We ran r2SCAN on the point defect Ag<sub>Ti</sub> in cubic strontium titanium trioxide (Pm-3m) (remark: the spin is unsure) and found that its local moment on the Ag atom (charge -1, in its PAW sphere) is 0.79 μB and its local moment on the Ag atom (charge -2, in its PAW sphere) is 0.48 μB.